[r2SCAN+rVV10] Ti2Ta3C4S in P-3m1: net moment = 0.00 μB per atom
[r2SCAN meta-GGA] KMn4As3 in P4/mmm: net moment = 0.00 μB per atom
[r2SCAN meta-GGA] Cs2PdBr4Cl2 in I4/mmm: net moment = 0.00 μB per atom
[r2SCAN+rVV10] CsBa2Cl5 in I4/mcm: net moment = 0.00 μB per atom
[r2SCAN meta-GGA] Mn2RuPd4Pt5 in Cmmm: net moment = 1.15 μB per atom
[r2SCAN meta-GGA] Li3LuRh4 in Cmmm: net moment = 0.00 μB per atom
[DFT (PBE)] CsNaPb3F8 in Pm-3m: net moment = 0.00 μB per atom
[r2SCAN meta-GGA] Ba2BiOsO6 in R-3: net moment = 0.00 μB per atom
[r2SCAN+U] Fe4B6O13 in P1: net moment = 0.00 μB per atom
[r2SCAN+rVV10] USb2O6 in Cmc21: net moment = 0.00 μB per atom
[DFT (PBE)] Y2OsIr3B4 in C2: net moment = 0.00 μB per atom
[r2SCAN+D4] Bi4Al3I13 in Pm: net moment = 0.00 μB per atom